{"compound": "gas-phase formation of ScBrI₂ and HBr from ScBr₂I and HI by protonolysis", "method": "collision-limit rate theory on PBE0-D3(BJ)//ωB97X-D3(BJ)", "remark": "the same calculation in ωB97M-V missed its lab check on rates; no saddle was found, and the real rate may be far lower", "log10 k∞ at 100 °C (upper limit, k∞ in cm³ molecule⁻¹ s⁻¹)": -11.1, "log10 k∞ at 200 °C (upper limit, k∞ in cm³ molecule⁻¹ s⁻¹)": -10.8, "log10 k∞ at 300 °C (upper limit, k∞ in cm³ molecule⁻¹ s⁻¹)": -10.5, "log10 k∞ at 400 °C (upper limit, k∞ in cm³ molecule⁻¹ s⁻¹)": -10.4}
{"compound": "gas-phase abstraction by OH from Nb(N(CH₃)₂)5, giving Nb(CH₃NCH₂)(N(CH₃)₂)4 + H₂O", "method": "collision theory for hard spheres 5 Å across", "remark": "not checked against measurements; no saddle was found, and the real rate may be far lower", "log10 k∞ at 100 °C (upper limit, k∞ in cm³ molecule⁻¹ s⁻¹)": -9.3, "log10 k∞ at 200 °C (upper limit, k∞ in cm³ molecule⁻¹ s⁻¹)": -9.2, "log10 k∞ at 300 °C (upper limit, k∞ in cm³ molecule⁻¹ s⁻¹)": -9.2, "log10 k∞ at 400 °C (upper limit, k∞ in cm³ molecule⁻¹ s⁻¹)": -9.1}
{"compound": "gas-phase formation of Ta(CH₃S)F₄ and HF from TaF₅ and CH₃SH by protonolysis", "method": "collision-limit rate theory on PW6B95-D3(BJ)//ωB97X-D3(BJ)", "remark": "the same calculation in ωB97M-V missed its lab check on rates; no saddle was found, and the real rate may be far lower", "log10 k∞ at 100 °C (upper limit, k∞ in cm³ molecule⁻¹ s⁻¹)": -18.1, "log10 k∞ at 200 °C (upper limit, k∞ in cm³ molecule⁻¹ s⁻¹)": -16.4, "log10 k∞ at 300 °C (upper limit, k∞ in cm³ molecule⁻¹ s⁻¹)": -15.2, "log10 k∞ at 400 °C (upper limit, k∞ in cm³ molecule⁻¹ s⁻¹)": -14.4}
{"compound": "the gas-phase ligand exchange ZrH2F2 + AlH3 → ZrH3F + AlH2F", "method": "collision-limit rate theory on CCSD(T)//ωB97X-D3(BJ)", "remark": "not checked against measurements; no saddle was found, and the real rate may be far lower; the pair may be trapped as a complex", "log10 k∞ at 100 °C (upper limit, k∞ in cm³ molecule⁻¹ s⁻¹)": -16.5, "log10 k∞ at 200 °C (upper limit, k∞ in cm³ molecule⁻¹ s⁻¹)": -14.8, "log10 k∞ at 300 °C (upper limit, k∞ in cm³ molecule⁻¹ s⁻¹)": -13.8, "log10 k∞ at 400 °C (upper limit, k∞ in cm³ molecule⁻¹ s⁻¹)": -13.0}
{"compound": "exchange reaction Ga(C₂H₅)₂(CH₃)(g) + Al(CH₃)₃(g) → Ga(C₂H₅)(CH₃)₂(g) + Al(C₂H₅)(CH₃)₂(g)", "method": "collision-limit rate theory on PW6B95-D3(BJ)//ωB97X-D3(BJ)", "remark": "not checked against measurements; no saddle was found, and the real rate may be far lower", "log10 k∞ at 100 °C (upper limit, k∞ in cm³ molecule⁻¹ s⁻¹)": -9.6, "log10 k∞ at 200 °C (upper limit, k∞ in cm³ molecule⁻¹ s⁻¹)": -9.5, "log10 k∞ at 300 °C (upper limit, k∞ in cm³ molecule⁻¹ s⁻¹)": -9.5, "log10 k∞ at 400 °C (upper limit, k∞ in cm³ molecule⁻¹ s⁻¹)": -9.4}
{"compound": "the gas-phase protolysis In(OH)2F + H2O → In(OH)3 + HF", "method": "collision-limit rate theory on PW6B95-D3(BJ)//ωB97X-D3(BJ)", "remark": "the same calculation in ωB97M-V missed its lab check on rates; no saddle was found, and the real rate may be far lower", "log10 k∞ at 100 °C (upper limit, k∞ in cm³ molecule⁻¹ s⁻¹)": -14.4, "log10 k∞ at 200 °C (upper limit, k∞ in cm³ molecule⁻¹ s⁻¹)": -13.3, "log10 k∞ at 300 °C (upper limit, k∞ in cm³ molecule⁻¹ s⁻¹)": -12.6, "log10 k∞ at 400 °C (upper limit, k∞ in cm³ molecule⁻¹ s⁻¹)": -12.2}
{"compound": "gas-phase ligand exchange Zn(C2H5)2 + Al(N(CH3)2)3 → Zn(N(CH3)2)(C2H5) + Al(N(CH3)2)2(C2H5)", "method": "collision-limit rate theory on PBE0-D3(BJ)//ωB97X-D3(BJ)", "remark": "not checked against measurements; no saddle was found, and the real rate may be far lower; the pair may be trapped as a complex", "log10 k∞ at 100 °C (upper limit, k∞ in cm³ molecule⁻¹ s⁻¹)": -14.8, "log10 k∞ at 200 °C (upper limit, k∞ in cm³ molecule⁻¹ s⁻¹)": -13.4, "log10 k∞ at 300 °C (upper limit, k∞ in cm³ molecule⁻¹ s⁻¹)": -12.5, "log10 k∞ at 400 °C (upper limit, k∞ in cm³ molecule⁻¹ s⁻¹)": -11.8}
{"compound": "exchange reaction GaH₂(C₂H₅)(g) + AlH₃(g) → GaH₃(g) + AlH₂(C₂H₅)(g)", "method": "collision-limit rate theory on PW6B95-D3(BJ)//ωB97X-D3(BJ)", "remark": "not checked against measurements; no saddle was found, and the real rate may be far lower; the pair may be trapped as a complex", "log10 k∞ at 100 °C (upper limit, k∞ in cm³ molecule⁻¹ s⁻¹)": -9.4, "log10 k∞ at 200 °C (upper limit, k∞ in cm³ molecule⁻¹ s⁻¹)": -9.3, "log10 k∞ at 300 °C (upper limit, k∞ in cm³ molecule⁻¹ s⁻¹)": -9.3, "log10 k∞ at 400 °C (upper limit, k∞ in cm³ molecule⁻¹ s⁻¹)": -9.3}
{"compound": "gas-phase formation of WH₄(O) and HCl from WH₃(O)Cl and H₂ by protonolysis", "method": "collision-limit rate theory on PBE0-D3(BJ)//ωB97X-D3(BJ)", "remark": "the same calculation in ωB97M-V missed its lab check on rates; no saddle was found, and the real rate may be far lower", "log10 k∞ at 100 °C (upper limit, k∞ in cm³ molecule⁻¹ s⁻¹)": -33.6, "log10 k∞ at 200 °C (upper limit, k∞ in cm³ molecule⁻¹ s⁻¹)": -28.1, "log10 k∞ at 300 °C (upper limit, k∞ in cm³ molecule⁻¹ s⁻¹)": -24.6, "log10 k∞ at 400 °C (upper limit, k∞ in cm³ molecule⁻¹ s⁻¹)": -22.1}
{"compound": "gas-phase oxidative addition Ir(EtCp) + Cl2 → Ir(EtCp)Cl2", "method": "collision theory for hard spheres 5 Å across", "remark": "not checked against measurements; no saddle was found, and the real rate may be far lower; needs a change of spin, so may be far slower; may be far slower at low pressure", "common logarithm of an upper bound on the second-order rate constant in cm³/molecule/s (100 °C, singlet reaction path, infinite-pressure limit)": -9.5, "common logarithm of an upper bound on the second-order rate constant in cm³/molecule/s (200 °C, singlet reaction path, infinite-pressure limit)": -9.5, "common logarithm of an upper bound on the second-order rate constant in cm³/molecule/s (300 °C, singlet reaction path, infinite-pressure limit)": -9.4, "common logarithm of an upper bound on the second-order rate constant in cm³/molecule/s (400 °C, singlet reaction path, infinite-pressure limit)": -9.4}
{"compound": "the gas-phase protolysis RhCl(PF3)2 + H2O2 → Rh(OOH)(PF3)2 + HCl", "method": "collision-limit rate theory on r2SCAN-D4//ωB97X-D3(BJ)", "remark": "the same calculation in ωB97M-V missed its lab check on rates; no saddle was found, and the real rate may be far lower", "log10 k∞ at 100 °C (upper limit, k∞ in cm³ molecule⁻¹ s⁻¹)": -12.1, "log10 k∞ at 200 °C (upper limit, k∞ in cm³ molecule⁻¹ s⁻¹)": -11.8, "log10 k∞ at 300 °C (upper limit, k∞ in cm³ molecule⁻¹ s⁻¹)": -11.5, "log10 k∞ at 400 °C (upper limit, k∞ in cm³ molecule⁻¹ s⁻¹)": -11.3}
{"compound": "gas-phase formation of ScBrCl₂ and HBr from ScBr₂Cl and HCl by protonolysis", "method": "collision-limit rate theory on PBE0-D3(BJ)//ωB97X-D3(BJ)", "remark": "the same calculation in ωB97M-V missed its lab check on rates; no saddle was found, and the real rate may be far lower", "log10 k∞ at 100 °C (upper limit, k∞ in cm³ molecule⁻¹ s⁻¹)": -9.8, "log10 k∞ at 200 °C (upper limit, k∞ in cm³ molecule⁻¹ s⁻¹)": -9.7, "log10 k∞ at 300 °C (upper limit, k∞ in cm³ molecule⁻¹ s⁻¹)": -9.7, "log10 k∞ at 400 °C (upper limit, k∞ in cm³ molecule⁻¹ s⁻¹)": -9.6}
{"compound": "exchange reaction ScH₂Cl(g) + AlH₃(g) → ScH₃(g) + AlH₂Cl(g)", "method": "collision-limit rate theory on ωB97M-V//ωB97X-D3(BJ)", "remark": "not checked against measurements; no saddle was found, and the real rate may be far lower; the pair may be trapped as a complex", "log10 k∞ at 100 °C (upper limit, k∞ in cm³ molecule⁻¹ s⁻¹)": -18.5, "log10 k∞ at 200 °C (upper limit, k∞ in cm³ molecule⁻¹ s⁻¹)": -16.5, "log10 k∞ at 300 °C (upper limit, k∞ in cm³ molecule⁻¹ s⁻¹)": -15.2, "log10 k∞ at 400 °C (upper limit, k∞ in cm³ molecule⁻¹ s⁻¹)": -14.3}
{"compound": "exchange reaction AlH(C₂H₅)(CH₃)(g) + Zn(C₂H₅)₂(g) → AlH(C₂H₅)₂(g) + Zn(C₂H₅)(CH₃)(g)", "method": "collision-limit rate theory on CCSD(T)//ωB97X-D3(BJ)", "remark": "not checked against measurements; no saddle was found, and the real rate may be far lower", "log10 k∞ at 100 °C (upper limit, k∞ in cm³ molecule⁻¹ s⁻¹)": -10.0, "log10 k∞ at 200 °C (upper limit, k∞ in cm³ molecule⁻¹ s⁻¹)": -9.9, "log10 k∞ at 300 °C (upper limit, k∞ in cm³ molecule⁻¹ s⁻¹)": -9.9, "log10 k∞ at 400 °C (upper limit, k∞ in cm³ molecule⁻¹ s⁻¹)": -9.8}